- K₃SrV₃O₃H₉F₂₃ (No. 143): DD-r2SCANH with spin-orbit coupling computed bandgap 9.9 eV